With CCSD(T)//PBE0-D3(BJ), we obtain for the gas-phase reaction Nb(CH3)3Cl2 → Nb(CH3)Cl2 + C2H6 (remark: not checked against measurements) a reaction enthalpy at 298 K of 82.7 kJ/mol.

With ωB97M(2)//PBE0-D3(BJ), we obtain for the gas-phase reaction MoI3 + SiH4 → MoHI2 + SiH3I (remark: not checked against measurements) a reaction enthalpy at 298 K of 101.5 kJ/mol.

Calculations on the reaction ZnCl2(g) + SiHCl3(g) → Zn(SiCl3)Cl(g) + HCl(g) with PW6B95-D3(BJ)//ωB97X-D3(BJ) (remark: not checked against measurements) yield an enthalpy of reaction at 298 K of 85.7 kJ/mol.

With RPBE//PBE0-D3(BJ), we obtain for the gas-phase reaction ZrCp2Cl2 → ZrCpCl2 + Cp (remark: not checked against measurements) a reaction enthalpy at 298 K of 282.0 kJ/mol.

Calculations on the gas-phase reaction Si(vinyl)(NMe2)3 → SiH(NMe2)3 + C2H2 with CCSD(T)//PBE0-D3(BJ) (remark: not checked against measurements) yield a reaction enthalpy at 298 K of 178.0 kJ/mol.

With CCSD(T)//PBE0-D3(BJ), we obtain for the gas-phase reaction Ti(NMe2)(OMe)3 → TiH(OMe)3 + MeN=CH2 (remark: not checked against measurements) a reaction enthalpy at 298 K of 186.8 kJ/mol.

With ωB97M-V//PBE0-D3(BJ), we obtain for the gas-phase reaction Ag(NEt2) → AgH + EtN=CHMe (remark: not checked against measurements) a reaction enthalpy at 298 K of 23.9 kJ/mol, a Gibbs energy change on reaction at 298 K and 1 bar of -22 kJ/mol, a Gibbs energy change on reaction at 500 K and 1 bar of -55 kJ/mol and a Gibbs energy change on reaction at 700 K and 1 bar of -87 kJ/mol.

With PBE0-D3(BJ), we obtain for the gas-phase reaction AlH(CH3)I → AlH(CH3) + I (remark: not checked against measurements) a reaction enthalpy at 298 K of 349.7 kJ/mol and a reaction entropy change, ΔS_r, at 298 K and 1 bar of 116 J/(mol K).

With r²SCAN-D4//PBE0-D3(BJ), we obtain for the gas-phase reaction CH3NCNCH3 → CH3NCN + CH3 a reaction enthalpy at 298 K of 266.8 kJ/mol.

With CCSD(T)//PBE0-D3(BJ), we obtain for the gas-phase reaction Al(OEt)3 → AlH(OEt)2 + MeCHO (remark: not checked against measurements) a reaction enthalpy at 298 K of 187.5 kJ/mol.

With r²SCAN-D4//ωB97X-D3(BJ), we obtain for the gas-phase protolysis SiH2Cl2 + CH3CH(CH3)OH → SiHCl2OCH(CH3)2 + H2 an enthalpy of reaction at 298 K of -116.4 kJ/mol.

Calculations on the gas-phase reaction SnCl3(NiPr2) → SnHCl3 + iPrN=CMe2 with PBE0-D3(BJ) (remark: not checked against measurements) yield a reaction enthalpy at 298 K of 82.3 kJ/mol and a ΔS(298 K, 1 bar) for the reaction of 188 J/(mol K).